Simulation summary

| formula | space group | functional | result |
|---|---|---|---|
| Y₂HgTe₄ | No. 227 | r²SCAN+rVV10 | volume per atom 35.2 Å³/atom |
| TbCu₂Si₂ | No. 139 | r²SCAN | D_calc 7.29 g/cm3; Fermi-level density of states 0.234 per eV per atom |